Compound, Symmetry, Case, Theory, Remark, Result
α-Al2O3, R-3c, "Cu on Al's site, charge -1, spin 1/2, about C1 symmetry, nucleus: O with 4 Al at 1.84 to 2.01 Å, 4.18 Å from the atom with the most spin", PBEsol on HSE06 geometries, -, ¹⁷O isotropic hyperfine coupling constant -3.39 MHz; uniaxial hyperfine constant b of the oxygen-17 nucleus (A∥ = a + 2b) -1.28 MHz; ¹⁷O nuclear quadrupole coupling e²Qq/h 2.18 MHz; net spin within the atom's Voronoi cell 0.007 electrons
elementary step Ti(NH)I2* → TiNI2* + H* at the N/Ti-terminated (100) surface of TiN, -, -, harmonic transition-state theory on optB88-vdW//rev-vdW-DF2, the same calculation in rev-vdW-DF2 missed its lab check on barriers, "log10 of the forward rate constant in s⁻¹ at 200 °C -0.2; log10 of the forward rate constant in s⁻¹ at 300 °C 2.0; log10 of the forward rate constant in s⁻¹ at 400 °C 3.5; common logarithm of the rate constant of the back reaction in s⁻¹ per site, at 300 °C and unit coverages 7.2"
4H-SiC, P63mc, "interstitial N next to interstitial N, 4H polytype, charge -1, spin 1/2, about C1 symmetry, nucleus: Si with 4 C at 1.84 to 1.89 Å, 2.52 Å from the atom with the most spin", HSE06 hybrid DFT, this charge is never the stable one; the isotropic part lacks core polarization, A_iso(²⁹Si) -91.5 MHz; axial spin-dipolar term b of the ²⁹Si A-tensor (A∥ = a_iso + 2b) -9.17 MHz
"a-InGaZnO4 (low density, 4.75 g/cc)", -, "Zn atom (bonded to 4 O at 1.90 to 2.13 Å), quenched, defect-free, sample ID 5", HSE06 on r2SCAN geometries, such values missed their lab check; a learned potential made the glass, ⁶⁷Zn quadrupolar coupling constant C_Q 23.1 MHz
"bare copper(111) versus amorphous TiO2, OH coverage 4.1 nm⁻²", -, "initial uptake of HfCl4 after the inhibitor pyridine (100 Pa; a full layer wherever it stays), under 10 Pa of precursor", transition-state theory on optB88-vdW//r2SCAN+rVV10 (no better than guessing on published processes), "r2SCAN+rVV10 missed its lab check on sticking probabilities; first steps on ideal surfaces, not a film's selectivity; one patch of a glass that a learned potential made; the limits are for a further step that takes 1 s or no time; this approach missed its lab check on selectivity; uptake on Cu(111) is rough; uptake on TiO2 may be too high", "lower limit of log10 r_uptake(Cu(111)) − log10 r_uptake(TiO2) at 150 °C -8.1; lower limit of log10 r_uptake(Cu(111)) − log10 r_uptake(TiO2) at 250 °C -9.6; lower limit of log10 r_uptake(Cu(111)) − log10 r_uptake(TiO2) at 350 °C -10.6; log10(uptake rate on Cu(111) / uptake rate on TiO2) at 150 °C, upper limit 0.0; log10(uptake rate on Cu(111) / uptake rate on TiO2) at 250 °C, upper limit 0.0; log10(uptake rate on Cu(111) / uptake rate on TiO2) at 350 °C, upper limit 0.0"
isolated neutral Co–Te diatomic system, -, "state: lowest found, energy reference: free atoms", scalar-relativistic ωB97M-V, not checked against measurements, pair interaction energy at an interatomic distance of 1.3 Å 40.67 eV; pair interaction energy at an interatomic distance of 1.4 Å 25.79 eV; pair interaction energy at an interatomic distance of 1.5 Å 15.52 eV; pair interaction energy at an interatomic distance of 1.6 Å 8.825 eV; pair interaction energy at an interatomic distance of 1.8 Å 1.644 eV; pair interaction energy at an interatomic distance of 2 Å -1.186 eV
non-crystalline SiO2 carrying 4.1 OH per nm² of surface, -, "Ti atom (bonded to 4 O, and to O of the surface) of intact adsorbed Ti(OMe)4, areal coverage of 0.69 per square nanometer", r2SCAN+rVV10, "one small patch, and a learned potential made the glass; the surface is metastable, as it has a lower form", minimum Ti–O bond length 1.78 Å; longest Ti–O bond length 2.12 Å; Ti(adsorbate)-O(surface) bond distance 2.02 Å; height relative to the topmost heavy atom of the surface before adsorption 1.1 Å
interstitial O2 in a-InGaZnO with In:Ga:Zn = 1:3:2, -, "site: beside a void, form at q = 0: triplet O2, metal bonds: none on either O", DD-PBE0, "a learned potential made the glass; not checked against measurements, and a related check on crystals missed; one site in one model", effective correlation energy U_eff 0.29 eV
H loss from adsorbed CH2CCH to give CH2CC* and H* on β-Mo2N(001) with Mo/N termination, -, -, RPBE//rev-vdW-DF2, not checked against measurements; the program warned about an electronic state, reaction energy for separately adsorbed reactants and products -0.13 eV
amorphous Ga2O3 (a-Ga2O3), -, "Ga atom (neighbours O at 1.83, 1.87, 1.87 and 1.88 Å; nearest metal Ga at 2.97 Å; 4.08 Å from the defect) at an O vacancy holding one H (charge 0; as H on metal; the missing O was bonded to 3 Ga; nearest metals Ga at 2.2 Å, Ga at 2.4 Å, Ga at 2.6 Å, Ga at 3.1 Å and Ga at 3.3 Å)", HSE06 on r2SCAN geometries, not checked against measurements; a learned potential made the glass; this method's Ga and In couplings were 30 to 70% too small in two measured radicals; the isotropic part lacks core polarization; this form is never the stable one in HSE06, ⁶⁹Ga isotropic hyperfine coupling constant 36.8 MHz; smallest-magnitude principal component of the ⁶⁹Ga HFC tensor 34.3 MHz; intermediate-magnitude principal component of the gallium-69 hyperfine interaction 34.7 MHz; ⁶⁹Ga hyperfine principal value (largest in magnitude) 41.5 MHz
the gas-phase dissociative electron attachment e⁻ + SiF3(NEt2) → SiF3⁻ + NEt2, -, -, r2SCAN-D4//ωB97X-D3(BJ), not checked against measurements, "Eth (thermochemical, 0 K) 1.99 eV"
amorphous HfO2 on an amorphous Al2O3 substrate, -, Al atom (bonded to 5 O at 1.79 to 2.19 Å; 1.7 Å from the defect's centre; 2.0 Å into the amorphous Al2O3 from the interface) at an O vacancy (charge +2; 0.3 Å into the amorphous Al2O3 from the interface) in a stack, HSE06 ΔSCF, atoms' shifts narrowly missed their lab check; one small model of the interface; includes a wider rearrangement of the stack; atoms move off their sites; the defect has rebonded away from its first site; the frozen core made Al's shifts 12% off in test molecules, "Al 2p BE shift (reference: mean peak position inside the amorphous Al2O3, defect absent) 0.64 eV"
CH3N on Ir(111), -, -, rev-vdW-DF2, -, q_ads (Bader) -0.44 e; ΔΦ_ads at an area of 1.03 nm² per adsorbate -0.61 eV; largest harmonic frequency of the adsorbed species 3006 cm-1
wurtzite AlN with Sc on 16.7% of the cation sites, -, "(0001) film at -1% biaxial strain, one quasi-random Al40Sc8N48 cell, single domain", r2SCAN+rVV10, not checked against measurements, "piezoelectric coefficient e33 1.72 C/m²; piezoelectric coefficient e31 -0.73 C/m²; piezoelectric coefficient e15 -0.36 C/m²; piezoelectric stress constant e31,f of a clamped thin film -1.43 C/m²"
Ge-doped brookite TiO2 (5 Ge on Ti sites per 8 f.u.), -, "1 SQS cell, stress = 0", DFT-LDA, the same calculation in r2SCAN+rVV10 missed its lab check; these methods wrongly put other TiO2 phases below rutile; the brookite cell's phonons weren't tested, E_rel (rutile reference) 68.6 meV per formula unit
LaRh2Ge2, I4/mmm, r2SCAN structure, HSE06 + Boltzmann transport with a constant mean free path, the same calculation in r2SCAN missed its lab check; a component's sign depends on the scattering that is assumed; so anisotropic that a polycrystal's value can lie far from the mean, "low-field ordinary Hall constant at 295 K for a field applied along the a direction (positive if hole-like) 4.18 ×10⁻¹⁰ m³/C; 295 K low-field ordinary Hall coefficient (B along c, electrons negative, holes positive) -2.37 ×10⁻¹⁰ m³/C; 295 K ordinary Hall coeff. (low field, avg. over directions, − for electrons, + for holes) 2.00 ×10⁻¹⁰ m³/C"